Calculated properties

WSi2 (tungsten disilicide) [#139], interstitial P by r²SCAN (remark: not checked against measurements; a host atom left its site as it relaxed; may not be converged with the cell's size) => ΔEf relative to the most stable P site (W-rich limit set by E_f = 0 for a native defect) 7.74 eV, ΔEf relative to the most stable P site (Si-rich limit set by E_f = 0 for a native defect) 4.99 eV, E_f − E_f,min for P sites at mid-range chemical potentials 6.37 eV